Computed values

With ωB97M-V/SMD//B3LYP-D4 with 12 explicit outer waters, we obtain for the reaction [Ru(C₃H₂O₄)(H₂O)₄]⁺(aq) ⇌ [Ru(C₃H₂O₄)(OH)(H₂O)₃](aq) + H⁺(aq) (ligand, in any protonation state: malonate) (remark: this method missed its lab check; the method's mean absolute error on like measurements is 1.6 log units) an acid dissociation constant (pKa) at 25 °C of 4.7 and a ΔG°_rxn(25 °C) of 26.9 kJ/mol.
With r2SCAN-D4/SMD//B3LYP-D4 with 12 explicit outer waters, we obtain for the acid dissociation [Ca(NH₃)(H₂O)₇]²⁺ ⇌ [Ca(NH₃)(OH)(H₂O)₅]⁺ + H₂O + H⁺ in water (remark: the same calculation in ωB97M-V/SMD missed its lab check; the method's mean absolute error on like measurements is 2.6 log units) an acid dissociation constant (pKa) at 25 °C of 8.9.
Calculations on the loss of H⁺ and H₂O from [Pb(NO₃)(H₂O)₄]⁺ to give [Pb(NO₃)(OH)(H₂O)₂] in water (ligand, in any protonation state: nitrate) with LC-ωPBE-D3(BJ)/SMD//B3LYP-D4 with no outer waters and a literature proton hydration energy (remark: the same calculation in ωB97M-V/SMD missed its lab check; the method's mean absolute error on like measurements is 4.1 log units) yield an acid dissociation constant (pKa) at 25 °C of 5.6.
Calculations on the aqueous equilibrium [VO3(OH)]²⁻ ⇌ [VO4]³⁻ + H⁺ with PBE0-D3(BJ)/SMD//B3LYP-D4 with 12 explicit outer waters (remark: the same calculation in ωB97M-V/SMD missed its lab check; the method's mean absolute error on like measurements is 2.2 log units) yield an acid dissociation constant (pKa) at 25 °C of 12.2.
With ωB97M-V/SMD//B3LYP-D4 with 12 explicit outer waters, we obtain for the aqueous equilibrium C10H14N2O8²⁻ ⇌ C10H13N2O8³⁻ + H⁺ (ligand, in any protonation state: ethylenediaminetetraacetate) (remark: the method's mean absolute error on like measurements is 1.1 log units) an acid dissociation constant (pKa) at 25 °C of 10.1 and a ΔG°_rxn(25 °C) of 57.5 kJ/mol.
Calculations on the reaction [Ni(C₆H₅O₂)(H₂O)₄]⁺(aq) ⇌ [Ni(C₆H₄O₂)(H₂O)₄](aq) + H⁺(aq) (ligand, in any protonation state: catecholate) with PBE0-D3(BJ)/SMD//B3LYP-D4 with no outer waters and a literature proton hydration energy (remark: the same calculation in ωB97M-V/SMD missed its lab check; the method's mean absolute error on like measurements is 4.1 log units; a structure keeps a stray imaginary mode) yield an acid dissociation constant (pKa) at 25 °C of 7.1.
With ωB97M-V/SMD//B3LYP-D4 with 12 explicit outer waters, we obtain for the aqueous equilibrium [Ce(H2PO4)(H2O)8]³⁺ ⇌ [Ce(H2PO4)(OH)(H2O)6]²⁺ + H2O + H⁺ (ligand, in any protonation state: phosphate) (remark: this method missed its lab check; the method's mean absolute error on like measurements is 1.6 log units) an acid dissociation constant (pKa) at 25 °C of -2.2 and a ΔG°_rxn(25 °C) of -12.4 kJ/mol.
With ωB97M-V/SMD//B3LYP-D4 with 12 explicit outer waters plus a DLPNO-CCSD(T) correction found without them, we obtain for the ionization of [In(OH)(H₂O)₅]²⁺ in water to H⁺ and the conjugate base [In(OH)₂(H₂O)₄]⁺ (remark: the same calculation in ωB97M-V/SMD missed its lab check; the method's mean absolute error on like measurements is 1.9 log units) an acid dissociation constant (pKa) at 25 °C of 2.9.
Calculations on the ionization of [Al(C₅H₇O₂)(H₂O)₄]²⁺ in water to H⁺ and the conjugate base [Al(C₅H₇O₂)(OH)(H₂O)₃]⁺ (ligand, in any protonation state: acetylacetonate) with PBE0-D3(BJ)/SMD//B3LYP-D4 with 12 explicit outer waters (remark: the same calculation in ωB97M-V/SMD missed its lab check; the method's mean absolute error on like measurements is 2.2 log units) yield an acid dissociation constant (pKa) at 25 °C of 6.8.
Calculations on the proton dissociation step [Ru(NH₃)₄(H₂O)₂]^3+ <=> [Ru(NH₃)₄(OH)(H₂O)]^2+ + H^+ in water with ωB97M-V/SMD//B3LYP-D4 with no outer waters and a literature proton hydration energy (remark: this method missed its lab check; the method's mean absolute error on like measurements is 4.1 log units) yield an acid dissociation constant (pKa) at 25 °C of -1.8 and a ΔG°_rxn(25 °C) of -10.3 kJ/mol.
Calculations on the reaction [Zn(SO₄)(H₂O)₅](aq) ⇌ [Zn(SO₄)(OH)(H₂O)₄]⁻(aq) + H⁺(aq) (ligand, in any protonation state: sulfate) with ωB97M-V/SMD//B3LYP-D4 with 12 explicit outer waters plus a DLPNO-CCSD(T) correction found without them (remark: the same calculation in ωB97M-V/SMD missed its lab check; the method's mean absolute error on like measurements is 1.9 log units) yield an acid dissociation constant (pKa) at 25 °C of 8.0.
With r2SCAN-D4/SMD//B3LYP-D4 with 12 explicit outer waters, we obtain for the reaction [Mn(HO₂)(H₂O)₅]⁺(aq) ⇌ [Mn(HO₂)(OH)(H₂O)₄](aq) + H⁺(aq) (ligand, in any protonation state: peroxide) (remark: the same calculation in ωB97M-V/SMD missed its lab check; the method's mean absolute error on like measurements is 2.6 log units) an acid dissociation constant (pKa) at 25 °C of 6.4.
With ωB97M-V/C-PCM//B3LYP-D4 with no outer waters and a literature proton hydration energy, we obtain for the aqueous equilibrium [Fe(OH)(H2O)5]²⁺ ⇌ [Fe(OH)2(H2O)4]⁺ + H⁺ (remark: the same calculation in ωB97M-V/SMD missed its lab check) an acid dissociation constant (pKa) at 25 °C of -3.3.
With ωB97M-V/SMD//B3LYP-D4 with 12 explicit outer waters, we obtain for [MoO₃(OH)]⁻ = [MoO₄]²⁻ + H⁺ (aqueous) (remark: this method missed its lab check; the method's mean absolute error on like measurements is 1.6 log units) an acid dissociation constant (pKa) at 25 °C of 5.1 and a ΔG°_rxn(25 °C) of 29.2 kJ/mol.
With r2SCAN-D4/SMD//B3LYP-D4 with 12 explicit outer waters, we obtain for the aqueous equilibrium C3H6O3 ⇌ C3H5O3⁻ + H⁺ (ligand, in any protonation state: L-lactate) (remark: the method's mean absolute error on like measurements is 2.0 log units) an acid dissociation constant (pKa) at 25 °C of 1.0.
With PBE0-D3(BJ)/SMD//B3LYP-D4 with 12 explicit outer waters, we obtain for the reaction [Hf(HO₂)(OH)₃(H₂O)₂](aq) ⇌ [Hf(O₂)(OH)₃(H₂O)₂]⁻(aq) + H⁺(aq) (ligand, in any protonation state: peroxide) (remark: the same calculation in ωB97M-V/SMD missed its lab check; the method's mean absolute error on like measurements is 2.2 log units) an acid dissociation constant (pKa) at 25 °C of 4.8.